half-Heusler MgNiSb (F-43m) was studied in DFT-r2SCAN, where its bulk modulus B equals 93 GPa.